CaCu6Al6 (C2/m) | HSEsol | density of states within about 0.4 eV of the Fermi level: 0.225 states/eV per atom
chalcopyrite AgAlSe2 (I-42d), Zn-for-Ag substitution, 1 in 10 | r2SCAN+rVV10 | substitution energy: 0.88 eV
CrI3 (R-3), sheet, 2 layers | vdW-DF2 | electron affinity: 4.73 eV
Sr5Au2O8 (I4/mmm) | M06 | calculated band gap: 3.90 eV
ScNi8P2(001) slab (C2/m), 20.2 Å film | vdW-DF3-opt1 | work function: 4.88 eV
FeCo3(100) slab (I4/mmm), 3.5 Å film | HSE | calculated band gap: 0.00 eV
TiRh3 (Pm-3m) | GGA-PBEsol | density of states within about 0.2 eV of the Fermi level: 0.918 states/eV per atom | mean Fermi velocity: 4.059 10⁵ m/s
Ti3AlO(110) slab (Cmcm), 8.7 Å film | r²SCAN | density of states within about 0.2 eV of the Fermi level: 0.912 states/eV per atom